ordered HfS₁.₇₅Se₀.₂₅ (space group Cm) / MACE-MPA-0+D3(BJ) (machine-learned potential) / formation energy -1.66 eV/atom
strontium magnesium selenide (SrMg₅Se₆) (space group C2/m) / SCAN+rVV10 (remark: doubtful: it includes the strain energy of another functional's geometry) / formation energy -1.54 eV/atom
CoNiCu (space group P4/nmm) / LDA (remark: doubtful: it includes the strain energy of another functional's geometry) / formation energy 0.02 eV/atom
h-WO₃ (space group P6₃/mcm) / SCAN+rVV10 (remark: doubtful: it includes the strain energy of another functional's geometry) / formation energy -2.28 eV/atom; vs lab value: WO3 (P21/c): formation enthalpy = -195.7 kcal/mol (298 K)
Cu₂NiGeO₅ (space group C2/m) / r2SCAN+rVV10 (remark: doubtful: it includes the strain energy of another functional's geometry) / formation energy -1.19 eV/atom
ZrPd₆Au₂ intermetallic (space group C2/m) / BLYP (remark: doubtful: it includes the strain energy of another functional's geometry) / formation energy -0.35 eV/atom
lanthanum nickel silicide (LaNiSi₂) (space group R3̄m) / AM05 (remark: doubtful: it includes the strain energy of another functional's geometry) / formation energy -0.82 eV/atom
barium indium tin hydride (BaInSnH) (space group P3m1) / PET-OMat-S (machine-learned potential) / formation energy -0.46 eV/atom